DFT results

AlSCl (P3m1) (+1.5% uniaxial strain along [1-100]) was studied in HSE06+D3, where its calculated E_g (direct) equals 5.071 eV, its E_strain equals 1.315 meV atom⁻¹ and its uniaxial stress σ (positive in tension) equals 1.214 GPa.